Simulation summary

r2SCAN+rVV10 on rev-vdW-DF2 geometries run on bare monoclinic ZrO2(-111), ordered monolayer of the amine C10H6F17N (R-NH2 → RNH2*, R = 1H,1H,2H,2H-perfluorodecyl), 2.25 molecules per nm², 1 per cell (remark: this kind of calculation missed its lab check; such changes were mostly too negative) finished: coating-induced vacuum level shift without band bending = -0.62 eV
r2SCAN+rVV10 run on magnesium- and hafnium-codoped wurtzite AlN, with 16.7% and 16.7% of cation sites occupied, respectively, (0001) film at 0% biaxial strain, one quasi-random Al32Mg8Hf8N48 cell, lowest unconstrained path found for polarization reversal in 48 formula units (remark: not checked against measurements) finished: transition-state energy for polarization switching, relative to the initial polar state = 64.4 meV per formula unit
HSE06 (partly with r2SCAN force constants) + T-matrix and Boltzmann transport run on ZnInGaO4 (IGZO) [R3m], Ta substitutional on In (Ta_{In}), ordered model, charge +2, no free-carrier scattering, 1e20 defects/cm³ (remark: the same calculation in r2SCAN missed its lab check on dopants that give free carriers; the defect's scattering is probably a little low; the real, disordered material conducts heat much less well) finished: κph(300 K) along c = 15.1 W m-1 K-1
HSE06 ΔSCF on r2SCAN+rVV10 geometries run on bare TiO2 rutile (110) surface, F atom (in F4Mo; bonded to Mo, and to Ti of the surface) of reacted MoF6 (split into F4MoO (with O from the slab, on O and Ti) and 2 × F (on Ti)), coverage 0.87 per nm² (remark: its lab check passed, but had no case like this; other products may be lower) finished: F 1s binding energy (referenced to the vacuum level of the adsorbate-free surface, calibrated to one measured line) = 690.46 eV
r2SCAN on r2SCAN+rVV10 geometries run on amorphous Ga2O3 network, reaction Ga-O + H2 → Ga-H + H-O of one molecule with one Ga-O bond, at one 1.78 Å bond picked for a low transition state and for a low product, with the attacked Ga bonded to 4 O, and the leaving O to 2 Ga at an angle of 140° to the bond (remark: barely checked against measurements; a learned potential made the glass; probably about 0.2 eV too low, to judge by coupled cluster on molecules; the search is unsure in glasses with a metal; reducing the cations instead may be far more favourable; the attacked bond doesn't fully break) finished: ΔE‡ (relative to the separated gas molecule and glass) = 0.70 eV, E_act with respect to the molecule's most favorable state next to the bond = 0.35 eV
HSE06 on r2SCAN geometries run on amorphous In-Ga oxide (In:Ga = 1:5), Ga atom (bonded to 4 O; 3.35 Å from the defect) at an O vacancy (charge +2; the missing O was bonded to 3 Ga; nearest metals Ga at 1.9 Å, Ga at 2.2 Å, Ga at 2.8 Å, Ga at 3.0 Å and Ga at 3.3 Å) (remark: such values missed their lab check; a learned potential made the glass; includes a lasting rearrangement of the glass) finished: NQCC C_Q for Ga-71 = -26.4 MHz
PBEsol on rescaled r2SCAN geometries run on Au (gold) [Fm-3m], free-standing (111) slab, 0.71 nm thick,, 3 atomic layers, with 6.8 H atoms/nm² adsorbed in an ordered layer on the top face (remark: this method missed its lab check on elements' work functions) finished: mean work function φ (upper and lower surfaces) = 5.19 eV
HSE06 on r2SCAN geometries run on InSb (F-43m) with B on 3.12% of the In sites (4.5×10²⁰ cm⁻³), periodic array of neutral dopants, at the undoped r2SCAN+rVV10 lattice, no spin-orbit coupling (remark: not checked against measurements) finished: host-band free-carrier count per dopant = 0.00, calculated undoped host band gap = 0.317 eV, energy separation of filled and empty bands in the doped crystal at the calculated k-points = 0.167 eV
HSE06 run on 2H-aluminium nitride, pair made of a Si substitutional on Al and a S substitutional on N (Si_{Al}–S_{N}), charge +1, spin 1/2, about Cs symmetry, nucleus: Al with 4 N at 1.88 to 1.91 Å, 3.17 Å from the atom with the most spin, mean of 2 alike finished: ²⁷Al CQ = 2.34 MHz, η = 0.73, net spin within the atom's Voronoi cell = 0.011 electrons, atomic s spin population ρs (PAW sphere) = 0.002 electrons, site-projected net spin of p character (PAW sphere) = 0.003 electrons, d-orbital spin population in the atom's PAW sphere = 0.001 electrons
transition-state theory on HSE06-D3(BJ)//r2SCAN+rVV10 with a ωB97M-V cluster correction run on H-Ge(110) surface with each top Ge atom singly terminated, etch step (*Ge)(*GeH)Ge(OH)2 + H2O(g) + NH3(g) → (*Ge)Ge(OH)3 + *GeH2 + NH3(g) (H2O breaking the Ge-Ge chain bond, with NH3 as the proton's relay; once the site has reacted with 1 H2O), 1.36 nm² cell (remark: r2SCAN+rVV10 missed its lab check on barriers) finished: log base 10 of the per-second reaction rate constant of the adsorbed species at 25 °C = -16.6, log base 10 of the per-second reaction rate constant of the adsorbed species at 250 °C = -4.3, log base 10 of the per-second reaction rate constant of the adsorbed species at 600 °C = 2.3
r2SCAN+rVV10//rev-vdW-DF2 run on the reaction RuH2(PF3)3* → RuH(PF3)3* + H* on Al/Ru-terminated RuAl(110) (remark: this method puts whole depositions too far uphill; the slab's lower magnetic state isn't used) finished: surface reaction energy ΔE, each adsorbate in its own cell = -0.32 eV
RPBE//rev-vdW-DF2 run on CH3CHCH3* → CH3CHCH2* + H* on N/Ti-terminated TiN(100) finished: reaction barrier measured from the adsorbed reactant = 1.29 eV
HSE06 run on diamond cubic elemental silicon, pair made of the F interstitial and substitutional Zn (F_{i}–Zn_{Si}), in its lowest form at each charge finished: ΔE_form at ε_vol = -1.5% (hydrostatic), q = -1, EF at VBM = 144 meV, ΔE_form at ε_vol = +1.5% (hydrostatic), q = -1, EF at VBM = -145 meV, formation energy shift for q = -1 at EF = EV under +2% in-plane biaxial strain on (001), energetically preferred orientation = -441 meV, E_form(ε = -1%) − E_form(ε = 0), uniaxial σ ∥ [110], q = -1, EF = EV, lowest-energy orientation = -52 meV, E_form(ε = +1%) − E_form(ε = 0), uniaxial σ ∥ [110], q = -1, EF = EV, lowest-energy orientation = -139 meV
r2SCAN+rVV10 run on SnF4 surface with (001) orientation, reaction Sn(CH3COO)4* → Sn vacancy + Sn(CH3COO)4(g) at a top Sn atom (originally bonded to 6 F), 1.65 nm² cell (remark: not checked against measurements) finished: E_des of the etch product = 4.16 eV
HSE06-D3(BJ) on r2SCAN+rVV10 geometries run on bilayer of WSiGeN4 (N-Si-N-W-N-Ge-N from the bottom) on WSiGeN4 (N-Ge-N-W-N-Si-N from the bottom) in AbBcBbA CbBaBbC stacking, sites lettered from the bottom, anions in capitals (remark: not checked against measurements; sensitive to the layer spacing, which this method didn't relax) finished: ΔE vs. AbBcBbA BaAcAaB stacking = 75.12 meV per unit cell
LC-ωPBE-D3(BJ)/SMD//B3LYP-D4 with no outer waters run on the aqueous conversion of [Sn(C6H4O2)2]²⁻ (distorted seesaw, singlet, ligand bound by 4 phenolic O) to [Sn(C6H4O2)2(H2O)]²⁻ (seesaw, singlet, ligand bound by 3 phenolic O), balanced by liquid water; ligand, in any protonation state: catecholate (remark: not checked against measurements) finished: standard Gibbs energy change (ΔG°, 25 °C) = 27.2 kJ mol⁻¹
r2SCAN ΔSCF run on a-InGaZnO (In:Ga:Zn = 5:1:3), O atom (neighbours Zn at 2.08 Å (which has 4 O), In at 2.17 Å (6 O), In at 2.18 Å (6 O), In at 2.29 Å (5 O)), defect-free, quenched sample 5 (remark: not checked against measurements; a learned potential made the glass) finished: O 1s chemical shift in binding energy, referenced to the average of all O sites in the defect-free film = -0.23 eV
CCSD(T)//ωB97X-D3(BJ) run on gas-phase NH2⁺ formation via e⁻ + Mn(NH2)(CO)3 → Mn(CO)3 + NH2⁺ + 2e⁻ (remark: not checked against measurements; some of this molecule's thresholds have a large triples correction; spin-contaminated) finished: Eth (thermochemical, 0 K) = 14.95 eV
DD-r2SCAN run on cubic calcium difluoride, La substitutional on Ca (La_{Ca}), net spin 0 μB at charge +1 and 1 μB at charge 0 (remark: from an extrapolated curve; such barriers missed their lab check, and real ones can be far lower) finished: classical electron capture barrier at charge +1 from the configuration coordinate diagram = 0.01 eV
DD-PBE0 on HSE06 geometries run on hexagonal lanthanum(III) oxide [P-3m1], pair made of a Zr substitutional on La and a F substitutional on O (Zr_{La}–F_{O}), charge +1, spin 1/2, on the O site with 6 La at a mean 2.73 Å, about C1 symmetry, nucleus: O with 1 Zr at 2.14 Å and 3 La at 2.31 to 2.37 Å, 2.14 Å from the atom with the most spin finished: ¹⁷O A_iso = -6.47 MHz, A_dip(¹⁷O) (A∥ = A_iso + 2A_dip) = -6.24 MHz, net spin within the atom's Voronoi cell = 0.074 electrons
r2SCAN + Landauer transport run on [1-10]-axis Σ11 (113) symmetric tilt CSL boundary with sulfur solute atoms in body-centred cubic molybdenum, interstitial, 3.04 solute atoms per nm² (remark: this method missed its lab check on pure metals' clean boundaries; the solute changed the boundary's structure; may not be converged) finished: ΔγGB (specific resistance change from the clean GB) = 0.321 fΩ m², resistance-area product = 1.18 fΩ m², mean electron reflection probability = 59.0 %, area-normalized Landauer conductance = 0.5004 ×10¹⁵ S/m²
GGA-PBEsol run on Mn diffusion along the (11-24)[1-100] symmetric tilt grain boundary in hcp Ru (remark: the same calculation in r2SCAN missed its lab check) finished: excess energy of Mn on a substitutional site over the most favorable Mn configuration there = 0.11 eV, relative stability of the Mn_Ru–V_Ru pair (energy above the most stable Mn state there) = 1.51 eV, ΔE of the Mn interstitial or interstitialcy vs. the most stable Mn configuration there = 0.00 eV
r2SCAN+rVV10 run on single Ti adatom on 3% biaxially tensile-strained Ta(110) (remark: functionals disagree on its spin) finished: shortest distance to an Ta atom at the transition state of the lowest-barrier hop = 2.60 angstrom, vertical distance above the clean surface's outermost atom at the saddle of the minimum-barrier hop = 2.05 angstrom, Bader charge at the saddle point of the lowest-barrier hop = 0.51 e, Hirshfeld spin moment (absolute value) of the diffusing adatom at the top of the lowest hopping barrier = 1.72 μ_B
rev-vdW-DF2 run on the reaction cyclo[CH(SiI3)CHCHCHCH]* → (Cp)* + SiI3* on Si-terminated ZrSi2(021) (axes c < a < b) finished: Si–C distance in the transition state, breaking bond = 2.40 angstrom, ν_imag of the transition state (magnitude, slab frozen) = 120 cm-1, net Bader charge of the adsorbate at the transition state = -1.03 e, ZPVE correction to the forward barrier height = -0.03 eV
rev-vdW-DF2 run on atomic O adsorbate on the CoSi2 (110) facet terminated by both Co and Si, 1.2 O atoms/nm², most stable site finished: lowest of the three O normal-mode frequencies in a rigid host = 208 cm-1, frequency ν of the second stiffest of the three localized O modes with the host held fixed = 557 cm-1, vibrational wavenumber of O in the frozen host (highest of its three modes) = 576 cm-1
TASK on r2SCAN+rVV10 geometries run on 2H-MoSe2 (P63/mmc) with I on 1% of the Se sites (3.2×10²⁰ cm⁻³), bulk layered crystal, periodic array of neutral dopants, at the undoped r2SCAN+rVV10 lattice, no spin-orbit coupling (remark: not checked against measurements; its carriers are neither clearly free nor bound) finished: height of the conduction valley at 0.25 of the K-to-H distance above the conduction band minimum in the pristine host = 0.032 eV, depth of the K valence valley below the VBM, undoped host = 0.330 eV, Δ depth of the K valence valley below the valence band edge, doped vs. undoped = -0.008 eV
r²SCAN run on heavily doped SiGe (F-43m) with 3.12% substitution of Si by Zn ([Zn] = 7.3×10²⁰ cm⁻³), ordered alloy, periodic array of neutral dopants, at the undoped r2SCAN lattice, site symmetry -43m (remark: not checked against measurements) finished: mean bond distance between the zinc atom and its first neighbours = 2.405 angstrom, shift of Zn away from its nominal lattice site = 0.00 angstrom, average bond length of the replaced host atom before doping = 2.402 angstrom
rev-vdW-DF2 run on (111) face of bare platinum, ordered monolayer of the phosphonic acid C2H7O3P (R-PO(OH)2 → RPO3H* + ½ H2, R = ethyl), 5 molecules per nm², 1 per cell (remark: includes a rearrangement of the surface) finished: mean number of adsorbate–substrate bonds = 2 per molecule, mean bond length between adsorbate O and surface Pt = 2.17 angstrom
r²SCAN run on InAs (indium(III) arsenide) [F-43m], under a constant hydrostatic pressure of 8 GPa, in tension along [100], other stresses relaxed, stress and strain counted from the hydrostatic state finished: stiffness of the softest long-wavelength acoustic mode at a tensile strain of 17.5% = -0.4 GPa
ωB97M-V/SMD//B3LYP-D4 run on conversion of H2O and Si(OH)3(SiH2PH2) to Si(OH)4 and SiH3(PH2) in an aqueous medium, undissociated molecules at 1 mol/L in pure water, no explicit solvent (remark: checked against only a few measurements) finished: ΔrG(25 °C) = -127.7 kJ mol⁻¹, reaction energy (electronic, no ZPE or thermal corrections) = -109.8 kJ mol⁻¹
LAK on r2SCAN geometries run on a-InGaZnO (In:Ga:Zn = 1:3:2), Zn atom (bonded to 4 O; 3.89 Å from the defect) at an O vacancy with one H 2.1 Å away (charge -1; as H on metal; the missing O was bonded to 1 In, 1 Ga and 1 Zn; the metals nearest to the vacant site are Zn at 1.5 Å, Ga at 1.6 Å, In at 2.4 Å, Ga at 3.1 Å and Zn at 3.3 Å) (remark: such values missed their lab check; a learned potential made the glass; the structure isn't a minimum in HSE06; metals trap two of the electrons, and in HSE06 such forms are almost never as stable as charge +1) finished: C_Q (e²qQ/h) of ⁶⁷Zn = 20.5 MHz
DD-PBE0 on HSE06 geometries run on cubic gallium(III) arsenide, Pd substitutional on Ga (Pd_{Ga}), charge -1, spin 1, about C3v symmetry, nucleus: As with 4 Ga at 2.44 to 2.45 Å, 6.25 Å from the atom with the most spin, mean of 3 alike (remark: the ground state is unsure; sensitive to the k-mesh) finished: net spin within the atom's Voronoi cell = 0.015 electrons